Within r²SCAN+rVV10, a surface N atom (bonded to 3 Ga, and to Ta of the adsorbate; 0.1 Å above the adsorbate-free surface's top heavy atom; one of 2 alike) beside intact adsorbed TaCl5 on pristine GaN(10-10) (adsorption density 1.01 nm⁻²) (remark: partly dissociated, with a bond stretched by over 18%) is found to have a shortest N–Ga bond length of 1.96 angstrom, a longest N–Ga bond length of 2.04 angstrom and a nitrogen–tantalum bond distance to the adsorbate of 2.05 angstrom.